Computed values

SevenNet-0 (machine-learned potential) run on Ca2ZnNSb (space group P21/m) (remark: without LO-TO splitting) finished: highest zone-center phonon frequency = 514 cm-1
PET-MAD-S 1.6 (machine-learned potential) run on La4RhCu3 (space group Pmm2) (remark: without LO-TO splitting) finished: highest zone-center phonon frequency = 159 cm-1
PET-OMAD-S (machine-learned potential) run on Nb3WTi2C6 (space group P-3m1) (remark: without LO-TO splitting) finished: highest zone-center phonon frequency = 689 cm-1
MACE-MPA-0 (machine-learned potential) run on HfPbSi2O8 (space group P3) (remark: without LO-TO splitting) finished: highest zone-center phonon frequency = 1011 cm-1
PBEsol run on Ta2Mn3Au (space group P63/mmc) (remark: without LO-TO splitting) finished: highest zone-center phonon frequency = 328 cm-1
SevenNet-l3i5+D3(BJ) (machine-learned potential) run on C6H16ClIN2Zn (space group C2/c) (remark: without LO-TO splitting) finished: highest zone-center phonon frequency = 3084 cm-1
HSEsol run on Ca2CoPtN (space group P4/mmm) (remark: without LO-TO splitting) finished: highest zone-center phonon frequency = 926 cm-1
SevenNet-0 (machine-learned potential) run on Nb3V (space group Cmcm) (remark: without LO-TO splitting) finished: highest zone-center phonon frequency = 172 cm-1